Calculated properties

yttrium fluoride (010) covered by gold(111); r²SCAN+rVV10 with HSE06 band edges (remark: this method failed a lab check: a barrier's change between two metals on one substrate); electron injection barrier: 4.34 eV; hole injection barrier: 5.98 eV